Calculated properties

At the HSE level, the (110) surface of Au4Ag3Al (P4/mmm) (8.4 Å film) (remark: doubtful: it includes the strain energy of another functional's geometry) shows a surface energy per unit area of 0.88 J/m^2. At the vdW-DF-C09 level, the (101) face of CaCo4LaP4 (P4/mmm) (7.1 Å thin film) shows a work function φ of 4.21 eV. At the HSE level, the (111) face of CNi6Zn2 (Fm-3m) (12.5 Å thin film) shows a work function φ of 5.09 eV. According to mTASK, a slab model of the (11-20) surface of CdInSbSe (ca. 9 Å thick, in the ordered crystal's own setting, outermost Sb sites occupied by P) has an ionisation energy of 5.50 eV. At the r²SCAN level, the (100) surface of Au3InSbBi (P21/m) (14.8 Å film) shows a density of electronic states g(E) within roughly 0.2 eV on either side of the Fermi level of 0.380 states/eV per atom. At the DFT-LDA level, Te substituting for Mo in MgMoN2 (P63/mmc) (1 in 8) shows a substitution energy E_sub of 8.11 eV. At the HSEsol+SOC level, a slab model of the (100) surface of Ag3BaIn (thickness ≈ 8 Å) shows a density of electronic states g(E) within roughly 0.2 eV on either side of the Fermi level of 0.530 states/eV per atom. In the lab, undoped In2Te3 (α, F-43m) shows a band gap of 1.2 eV (0 K). At the HSE06+D3(BJ) level, an Al atom occupying an In lattice site (4-fold site) in In2Te3 (diindium tritelluride) (P1) (on 1 of 14 sublattice sites) (remark: doubtful: the cells may differ in a second way, such as a distortion that only some of them made, so their differences needn't come from the stated change) shows a computed widest gap in the density of states around E_F of 1.203 eV and a computed HOMO-LUMO gap of 1.203 eV. At the HSE level, a N atom occupying a P lattice site (site 1 of 5) in AlAsGa5P5 (P3m1) (on 1 of 15 sublattice sites) shows a computed widest gap in the density of states around E_F of 1.078 eV and a computed HOMO-LUMO gap of 1.078 eV. At the r²SCAN+D3(BJ) level, a neutral N vacancy in C3N (Cmmm) (32-atom cell) (remark: doubtful: differences from other cells or methods may come from unequal k-meshes, smearings or other settings) shows a largest atomic spin magnetic moment of 2.902 μB. At the r²SCAN level, SrSnS2 (P21/m) shows an electron effective mass m* of 0.32 m0. At the HSE level, a neutral Sn vacancy in Cd3SnSe4 (P4/mmm) (32-atom cell) shows a density of electronic states g(E) within roughly 0.4 eV on either side of the Fermi level of 0.112 states/eV per atom. At the r²SCAN level, the (001) surface of LaVO4 (I41/a) (11.9 Å film) shows a computed smallest valence-to-conduction band gap at the same k-point of 3.348 eV. At the GGA-PBEsol level, a Ga atom occupying an Al lattice site (next to 6 Al, 2 Ir and 5 Pd) in Al4IrPd3 (R3) (on 1 of 16 sublattice sites) shows a density of electronic states g(E) within roughly 0.4 eV on either side of the Fermi level of 0.386 states/eV per atom. At the SevenNet-l3i5 (machine-learned potential) level, a neutral P vacancy (site 2 of 4) in In2GaP2As (Pm) (24-atom cell, from the pure elements) shows a formation energy E_f of 2.27 eV. According to HISS, the (111) face of In2NSc6 (Fm-3m) (5.1 Å thin film) has a density of electronic states g(E) within roughly 0.2 eV on either side of the Fermi level of 1.091 states/eV per atom.